First-principles data

Mn2Co5Si12 (space group P4/mmm) was studied in r2SCAN, where its G equals 118 GPa and its Young's modulus E equals 298 GPa. CdZn2Se3 (space group Cc) was studied in r2SCAN+rVV10, where its G equals 23 GPa and its Young's modulus E equals 63 GPa.